{"compound": "O6 Sr2 Ta1 Ti1", "space_group": "P4/mmm, #123", "system": "[110], [001] shear strain component = +4.5%", "method": "PET-OMat-S (machine-learned potential)", "strain energy [meV atom⁻¹]": 6.325, "shearing stress [GPa]": 3.492}
{"compound": "Bi3SbTe6", "space_group": "Pm", "system": "+2.4% uniaxial strain along [100]", "method": "rev-vdW-DF2", "strain energy [meV atom⁻¹]": 2.778, "tension-positive uniaxial stress [GPa]": 1.081}
{"compound": "Hf1 N5 Ti2 V2", "space_group": "Immm, #71", "system": "[100], [001] shear strain component = +3%", "method": "GFN1-xTB (tight binding)", "strain energy [meV atom⁻¹]": 0.989, "shearing stress [GPa]": 1.303}
{"compound": "ordered Ge2.5Si0.5N4", "space_group": "Pm, #6", "system": "+2% [001] uniaxial strain", "method": "MACE-MPA-0 (machine-learned potential)", "strain energy [meV atom⁻¹]": 2.532, "tension-positive uniaxial stress [GPa]": 3.494}